First-principles data

Q: What does hybrid DFT (HSE06) give for interstitial Ni in monoclinic HfO2 in P21/c (remark: a lower state may be missing; this method missed its lab check on levels)?
A: The emission width at 300 K (electron capture at charge +2) is 0.80 eV.

Task: estimate the one-shot HSE06 on r2SCAN+rVV10 orbitals and geometries result for a freestanding HfO<sub>2</sub> membrane with (101) faces and 6 cation layers, derived from the tetragonal P42/nmc polymorph (indexed to lattice parameters 3.6, 3.6 and 5.2 Å, clean slab, each 45 Å² surface cell containing 1 O vacancy and 2 Y on outermost-layer Hf sites) (remark: not checked against measurements; the doped film is only metastable).
Answer: solution energy (taking up bixbyite Y2O3 and giving off monoclinic HfO2) -0.895 eV per Y